Computed values

| Compound | Theory | Result |
|---|---|---|
| adsorbed CH₃CH(CH₃)NH₂ on Al-terminated NiAl(100) | rev-vdW-DF2 | shortest bond from adsorbate N to surface Al 2.04 Å; C-C bond length within the adsorbate 1.52 Å; C-N bond length within the adsorbate 1.51 Å |
| CH₃CH₂CH₂N(CH₃)CH₃* on Al/Cu-terminated θ-CuAl₂(101) | rev-vdW-DF2 | shortest bond from adsorbate N to surface Al 2.16 Å; longest C-C bond length within the adsorbate 1.53 Å; longest C-N bond length within the adsorbate 1.50 Å |